| Compound | Symmetry | Method | Result |
|---|---|---|---|
| Sr2Zn2Sb2O | #194 | r²SCAN | bulk modulus B0 55 GPa |
| Ba2PtO4 | I41/acd | r²SCAN | modulus of rigidity (G) 33.1 GPa; Young's modulus of elasticity 90.6 GPa; Poisson's ratio ν 0.37; mass density 8.06 g/cm^3; bulk modulus of elasticity 116 GPa; A^U 4.1 |
| ScPd2Si2 | #36 | r²SCAN | Fermi-level DOS projected onto Sc 3d orbitals (per eV per Sc atom) 0.84; Fermi-level DOS projected onto Pd 4d orbitals (per eV per Pd atom) 0.28; Fermi-level DOS projected onto Si 3p orbitals (per eV per Si atom) 0.35 |
| ZrPdZn | #63 | r²SCAN | bulk modulus B0 142 GPa |